Sc3P [Pnma], (010) surface, 12.4 Å film; LDA; work function 3.21 eV
Ti$_4$Co$_3$(0001) surface [P6$_3$/m, No. 176], film thickness 8.4 Å; PBEsol; work function 4.07 eV
Ta$_2$Mo(100) surface [C2/m, No. 12], film thickness 16.0 Å; HSE06; work function 3.88 eV
YIr3 [C2/m], (100) surface, 4.3 Å film; vdW-DF-cx; work function 3.91 eV
AgCu$_3$(100) surface [P4/nmm, No. 129], film thickness 8.2 Å; PBEsol; work function 4.50 eV
CrB$_4$(001) surface [Pnnm, No. 58], film thickness 5.7 Å; r²SCAN; work function 4.67 eV
Pb$_2$RuBiO$_6$(001) surface [P2$_1$/c, No. 14], film thickness 16.6 Å; PBEsol (remark: not the ground state); work function 4.20 eV
AuCuIn, (001) film, about 14 Å thick (on the ordered crystal's own axes); PBEsol; work function 4.35 eV
MoGeO2 [R-3m], (11-20) surface, 4.2 Å film; r²SCAN; work function 3.80 eV
Y$_3$Sb$_2$S(10$\bar{1}$0) surface [P$\bar{3}$m1, No. 164], film thickness 3.6 Å; r²SCAN; work function 4.21 eV
PdZn$_3$(100) surface [I4/mmm, No. 139], film thickness 5.7 Å; r²SCAN; work function 4.37 eV
ZrNiGe(001) surface [P4/nmm, No. 129], film thickness 12.8 Å; HSE06; work function 3.13 eV